| formula | space group | functional | computed band gap [eV] |
|---|---|---|---|
| Fe5In | P-3m1, No. 164 | HSE06 | 0.00 |